Simulation summary

rev-vdW-DF2 predicts that the reaction Ru(C2H5)Cp(CO)2* → Ru(cyclo[CCHCHCHCH])(C2H5)(CO)2* + H* on Ru(0001) precovered with 3.1 C2H5 per nm² (1.59 nm² of surface per periodic cell) (remark: this method missed its lab check on clean surfaces' barriers; any barrier to entering the layer is left out) has an energy of the transition state relative to the gas-phase reactant of -2.16 eV.
RPBE//rev-vdW-DF2 predicts that the decomposition of surface-bound N2H4 to surface-bound NH2NH and H on Mo(321) with 9.0 coadsorbed CO per nm² (1.11 nm² of surface per periodic cell) (remark: the layer has a lower arrangement that the search missed; counts from the reactant's rearranged layer; the search may have missed a lower arrangement of the layer; any barrier to entering the layer is left out) has an energy of the transition state relative to the gas-phase reactant of 0.04 eV.
optB88-vdW//rev-vdW-DF2 predicts that the reaction N2H4* → NH2NH* + H* on Rh(111) precovered with 1.9 (MeCp) per nm² (1.57 nm² cell) (remark: the same calculation in rev-vdW-DF2 missed its lab check on clean surfaces' barriers; any barrier to entering the layer is left out) has an energy of the transition state relative to the gas-phase reactant of -0.40 eV.
rev-vdW-DF2 gives the decomposition of surface-bound H2O to surface-bound OH and H on Ir(111) with 2.9 coadsorbed CH2CHCH2 per nm² (1.03 nm² of surface per periodic cell) (remark: this method missed its lab check on clean surfaces' barriers; any barrier to entering the layer is left out) an energy of the transition state relative to the gas-phase reactant of 0.25 eV.